When InAl4P3Bi2 in #160 is calculated with AK13, the hole mass (harmonic mean over directions) is 0.214 m_e.

When RbInC2O6 in #148 is calculated with r2SCAN+D3(BJ) (remark: doubtful), the hole mass (harmonic mean over directions) is 3.634 m_e.